compound  case  theory  remark  difference in average electron barrier height of the two interfaces (polarization up minus down) [eV]
orthorhombic (Pca2_1) Hf0.5Zr0.5O2(001) ferroelectric capacitor with Mo(110) electrodes at zero bias  8 cation planes thick, ordered alloy, bcc Mo strained to fit the film, abrupt single-domain model, polarization counted from cubic fluorite, with Mo in place of all the outermost cations and 1 O added for each outermost cation at its top interface  TASK on r2SCAN+rVV10 geometries  not checked against measurements; sensitive to spin  -0.06